First-principles data

When an O atom (bonded to 1 Ga and 2 Zn; 3.99 Å from the defect) at interstitial H (charge +1; as a hydroxyl; nearest metals Ga at 2.4 Å, Zn at 2.7 Å, Zn at 2.9 Å, Zn at 2.9 Å and Ga at 3.1 Å) in InGaZnO$_4$ in a low-density amorphous state at 5.24 g/cm³ is calculated with r²SCAN (remark: not checked against measurements; a learned potential made the glass; without the cell's charged background, about 0.2 eV higher per unit of positive charge; with the core hole its sign may differ), the initial-state oxygen 1s core-electron binding energy minus its mean value in the film without defects is -0.28 eV and the initial-state O 1s core-level shift (CLS) from the same atom's binding energy in the pristine structure is 0.21 eV. When an O atom (bonded to 1 In and 2 Ga; 2.71 Å from the defect) at an O vacancy holding one H (charge -1; as H on metal; the missing O was bonded to 1 In, 1 Ga and 1 Zn; nearest metals Zn at 1.8 Å, In at 1.8 Å, In at 2.8 Å, In at 2.9 Å and Ga at 3.1 Å) in amorphous In-Ga-Zn-O (In:Ga:Zn = 4:2:3) is calculated with r²SCAN (remark: not checked against measurements; a learned potential made the glass; metals trap two of the electrons, and in HSE06 such forms are almost never as stable as charge +1; without the cell's charged background, about 0.2 eV higher per unit of positive charge; with the core hole its sign may differ), the initial-state oxygen 1s core-electron binding energy minus its mean value in the film without defects is -0.23 eV and the initial-state O 1s core-level shift (CLS) from the same atom's binding energy in the pristine structure is -0.33 eV. We ran r²SCAN on an O atom (bonded to 2 Ga and 1 Zn; 2.89 Å from the defect) at an O vacancy (charge 0; the missing O was bonded to 2 Ga and 2 Zn; nearest metals Ga at 1.6 Å, Ga at 1.7 Å, Zn at 2.6 Å, Zn at 2.8 Å and Zn at 3.3 Å) in amorphous Ga-Zn oxide (Ga:Zn = 1:2) (remark: not checked against measurements; a learned potential made the glass; includes a lasting rearrangement of the glass; with the core hole its sign may differ) and found that its initial-state oxygen 1s core-electron binding energy minus its mean value in the film without defects is 0.00 eV and its initial-state O 1s core-level shift (CLS) from the same atom's binding energy in the pristine structure is -0.30 eV. When an O atom (bonded to 1 In and 2 Ga; 3.98 Å from the defect) at an O vacancy holding one H (charge +1; as H on metal; the missing O was bonded to 3 In; nearest metals In at 2.0 Å, In at 2.1 Å, In at 2.5 Å, Ga at 3.2 Å and In at 3.5 Å) in non-crystalline In-Ga oxide of metal composition In:Ga = 1:1 is calculated with r²SCAN (remark: not checked against measurements; a learned potential made the glass; without the cell's charged background, about 0.2 eV higher per unit of positive charge; with the core hole its sign may differ), the initial-state oxygen 1s core-electron binding energy minus its mean value in the film without defects is -0.20 eV and the initial-state O 1s core-level shift (CLS) from the same atom's binding energy in the pristine structure is -0.03 eV. When an O atom (bonded to 1 In, 1 Ga and 1 Zn; 2.51 Å from the defect) at an O vacancy holding two H (charge 0; as two H on metals; the missing O was bonded to 2 In and 1 Ga; nearest metals In at 1.8 Å, Ga at 1.8 Å, In at 2.3 Å, Ga at 3.1 Å and Ga at 3.2 Å) in amorphous In-Ga-Zn-O (In:Ga:Zn = 1:3:2) is calculated with r²SCAN (remark: not checked against measurements; a learned potential made the glass; with the core hole its sign may differ), the initial-state oxygen 1s core-electron binding energy minus its mean value in the film without defects is -0.28 eV and the initial-state O 1s core-level shift (CLS) from the same atom's binding energy in the pristine structure is 0.09 eV. When an O atom (bonded to 2 In and 1 Ga; 3.42 Å from the defect) at an O vacancy (charge +2; the missing O was bonded to 3 In and 1 Ga; nearest metals Ga at 2.1 Å, In at 2.2 Å, In at 2.6 Å, In at 2.6 Å and Ga at 3.3 Å) in amorphous In-Ga oxide (In:Ga = 2:1) is calculated with r²SCAN (remark: not checked against measurements; a learned potential made the glass; without the cell's charged background, about 0.2 eV higher per unit of positive charge; with the core hole its sign may differ), the initial-state oxygen 1s core-electron binding energy minus its mean value in the film without defects is -0.10 eV and the initial-state O 1s core-level shift (CLS) from the same atom's binding energy in the pristine structure is 0.18 eV. When an O atom (bonded to 1 In and 2 Zn; 3.09 Å from the defect) at an O vacancy holding one H (charge +1; as H on metal; the missing O was bonded to 1 In and 2 Zn; nearest metals In at 1.8 Å, Zn at 2.1 Å, Zn at 2.7 Å, In at 3.6 Å and In at 3.6 Å) in non-crystalline In-Zn oxide of metal composition In:Zn = 5:1 is calculated with r²SCAN (remark: not checked against measurements; a learned potential made the glass; without the cell's charged background, about 0.2 eV higher per unit of positive charge; with the core hole its sign may differ), the initial-state oxygen 1s core-electron binding energy minus its mean value in the film without defects is -0.28 eV and the initial-state O 1s core-level shift (CLS) from the same atom's binding energy in the pristine structure is 0.16 eV. When an O atom (of a hydroxyl; neighbours In at 2.22 Å (which has 6 O), In at 2.24 Å (6 O), In at 2.65 Å (6 O); H at 0.974 Å; 0.97 Å from the defect) at interstitial H (charge -1; as a hydroxyl; nearest metals Zn at 2.6 Å, In at 2.7 Å, In at 2.8 Å, Zn at 2.9 Å and In at 3.1 Å) in non-crystalline In-Zn oxide of metal composition In:Zn = 2:1 is calculated with r²SCAN (remark: not checked against measurements; a learned potential made the glass; it may ionize in a larger cell; metals trap two of the electrons, and in HSE06 such forms are almost never as stable as charge +1; without the cell's charged background, about 0.2 eV higher per unit of positive charge; with the core hole its sign may differ), the initial-state oxygen 1s core-electron binding energy minus its mean value in the film without defects is 0.59 eV and the initial-state O 1s core-level shift (CLS) from the same atom's binding energy in the pristine structure is 0.83 eV.